Simulation summary

Ag2F8Ni (P21/c, No. 14); r2SCAN+U; mean Bader atomic volume of silver: 14.1 Å^3; mean Bader atomic volume of nickel: 8.6 Å^3; mean Bader atomic volume of fluorine: 13.5 Å^3
BaLaAuTe2Se (Cmcm); r2SCAN+rVV10 shifted to the HSE06 gap; index of refraction for a-polarized light (589 nm): 3.41; refractive index for 589 nm light polarised parallel to the b-axis: 3.45; refractive index along the c axis at 589 nm: 3.29
CsCuTe2Zn (Cmme, No. 67); r2SCAN+rVV10; ΔHf: -0.61 eV per atom
TcBr3 (Pmmn); r2SCAN+rVV10; band gap pressure coefficient: -17.5 meV/GPa; calculated dE_g/d ln V: 0.28 eV; calculated logarithmic volume derivative of the minimum direct bandgap: 0.38 eV; logarithmic derivative of the magnetic moment with respect to volume: 0.46; B: 15.9 GPa